First-principles data

Formula & Case & Theory & Remark & Result \\
\hline
elementary step MoBr* + H* → Mo* + HBr* on Mo$_{5}$Si$_{3}$(110) with Si termination & - & harmonic transition-state theory on rev-vdW-DF2 & this method missed its lab check on barriers; the saddle is mainly another motion than the bond's breaking & log10 k$_{fwd}$ (s⁻¹ per site, unit coverages) at 200 °C -12.9; log10 k$_{fwd}$ (s⁻¹ per site, unit coverages) at 300 °C -8.1; log10 k$_{fwd}$ (s⁻¹ per site, unit coverages) at 400 °C -4.7; log10 of the reverse rate constant in s⁻¹ at 300 °C, per site at unit coverages 12.5 \\
otherwise H-covered Si(001)-2×1 & reaction Ge2H6(g) → GeH3* + GeH3* (dissociative adsorption; GeH3 goes to the Si atom and GeH3 to the Ge atom) at the two atoms of one dimer (bare Si and bare Ge), 2.36 nm² cell & HSE06-D3(BJ)//r2SCAN+rVV10 & r2SCAN+rVV10 missed its lab check on barriers; a lower path may exist; other bonds change too; the product isn't quite the equation's & ΔE‡_rev 1.34 eV \\
the reaction AlH(N(CH3)2)2* → Al(N(CH3)2)2* + H* on Al/Sc-terminated Al3Sc(111) & - & optB88-vdW//rev-vdW-DF2 & this method puts whole depositions too far uphill & surface reaction energy ΔE, each adsorbate in its own cell -0.07 eV \\
pair of neutral As and Cd atoms in vacuum & lowest-energy electronic solution found, vs. two non-interacting atoms & scalar-relativistic LDA & not checked against measurements & pair interaction energy at an interatomic distance of 2.2 Å -0.260 eV; pair interaction energy at an interatomic distance of 2.4 Å -0.492 eV; pair interaction energy at an interatomic distance of 2.6 Å -0.641 eV \\
a-In–Ga–Zn–O with cation ratio In:Ga:Zn = 5:1:6 & Zn atom (bonded to 4 O; 2.88 Å from the defect) at an O vacancy holding one H (charge -1; as H on metal; the missing O was bonded to 1 In, 1 Ga and 1 Zn; nearest metals Ga at 1.6 Å, In at 2.2 Å, Zn at 2.9 Å, In at 3.3 Å and In at 3.5 Å) & LAK on r2SCAN geometries & such values missed their lab check; a learned potential made the glass; it may ionize in a larger cell; metals trap two of the electrons, and in HSE06 such forms are almost never as stable as charge +1 & C_Q (e²qQ/h) of ⁶⁷Zn 42.5 MHz \\
a-In–Ga–Zn–O with cation ratio In:Ga:Zn = 3:1:1 & In atom (bonded to 6 O; 3.67 Å from the defect) at interstitial H (charge -1; as H on metal; nearest metals In at 1.8 Å, Ga at 1.8 Å, In at 3.1 Å, Ga at 3.1 Å and In at 3.4 Å) & DFT (r2SCAN) & such values missed their lab check, which had only other elements; a learned potential made the glass; usually not the lowest form at this charge; the sign means little, as η is near 1 & ¹¹⁵In NQCC (C_Q) 171 MHz; asymmetry η$_{Q}$ of the quadrupole coupling tensor 0.96 \\
attack of H$_{3}$PO$_{4}$(aq) that breaks the Si–N bond of Si(NH$_{2}$)(OH)$_{2}$-N(SiH$_{3}$)$_{2}$ (a cluster representing silicon nitride) & 3 additional explicit water molecules, 1 M etchant, associative mechanism & r2SCAN-D4/SMD//B3LYP-D4 & this method missed its lab check & Gibbs free energy of association of the separated reactants into the reactant complex at 25 °C -19.3 kJ/mol; free energy of the Si–O bond-forming transition state TS1 relative to the isolated reactants at 25 °C -4.7 kJ/mol; relative Gibbs energy of intermediate 1 (adduct, 25 °C, separated reactants = 0) -27.2 kJ/mol; ΔG(separated reactants → TS2) at 25 °C (H transfer) 8.7 kJ/mol; G$_{rel}$ of intermediate 2 (adduct, 25 °C, reference: reactants at infinite separation) -11.2 kJ/mol; ΔG(separated reactants → Si-N cleavage TS3) at 25 °C -2.2 kJ/mol \\
clean α-Al$_{2}$O$_{3}$(0001) & surface Al atom (bonded to 3 O and H; 0.2 Å above the adsorbate-free surface's top heavy atom) beside reacted SiHMe3 (split into C2H7Si (on Al and O) and CH3 (on Al)), surface coverage 0.73 nm⁻² & r2SCAN+rVV10 & other products may be lower & smallest bond length d(Al–O) 1.70 Å; Al-O bond length (max) 1.72 Å; bond length d(Al-H) 1.78 Å \\
biaxially strained (+1.5%) clean Si(001)-(2×1) & reaction Al (adatom) + Si (top layer) → Al (top layer) + Si (adatom) (an adatom's exchange into the top layer), A = 2.44 nm² per surface cell & RPBE//r2SCAN+rVV10 & not checked against measurements; a bare dimer is flat rather than buckled in some state; a higher saddle may lie on the way; its electronic state is in doubt; on this stretched face a flat dimer may be lower & activation energy 1.18 eV; ΔE‡_rev 0.72 eV \\
4H-SiC & O replacing C complexed with a missing C atom, 4H polytype, charge +1, spin 1/2, on the hexagonal site of C and the quasi-cubic site of C, about Cs symmetry, nucleus: C with 4 Si at 1.87 to 1.90 Å, 1.87 Å from the atom with the most spin, mean of 2 alike & DD-PBE0 on HSE06 geometries & - & isotropic HFCC for ¹³C 24.2 MHz; b(¹³C) (where A∥ = a + 2b) 5.33 MHz; spin-up minus spin-down electron count in the atom's Voronoi cell 0.054 electrons \\
gas-phase reaction InF3(OMe2) → InF3 + Me2O & - & a collision-limit estimate on ωB97M(2)//PBE0-D3(BJ) & not checked against measurements & log10(k∞,max/s⁻¹) at 200 °C 4.3; log10(k∞,max/s⁻¹) at 300 °C 6.6; log10(k∞,max/s⁻¹) at 400 °C 8.2 \\
polar o-ZrO$_{2}$ with 6.25% of the cations replaced by Ge & polar-phase (001) in-plane lattice, ε$_{∥}$ = 0%, this phase in its lowest-energy epitaxial orientation, single quasirandom Zr$_{30}$Ge$_{2}$O$_{64}$ supercell & DFT (LDA) & not checked against measurements & shortest lattice parameter of the pseudocubic cell 4.998 Å; intermediate edge length of the pseudocubic cell 5.019 Å; largest of the three pseudocubic cell lengths 5.228 Å \\